DFT results

When a (11-20)-oriented surface of Ag2F (P-3m1, no. 164) (7.2-Å-thick slab) is calculated with PBE+D4, the E_vac − EF is 4.41 eV. In experiments on NbSi2 (P6222), the work function is 4.19 eV (298 K). We ran PW91 on a (0001)-oriented surface of C40 NbSi2 (P6222, no. 180) (8.8-Å-thick slab) and found that its E_vac − EF is 4.01 eV. When a (100)-oriented surface of HfWNi4 (C2/m, no. 12) (11.7-Å-thick slab) is calculated with GGA-PBE, the E_vac − EF is 4.23 eV. When a (001)-oriented surface of MoAlB MAB phase (6.2-Å-thick slab) is calculated with vdW-DF, the E_vac − EF is 4.20 eV.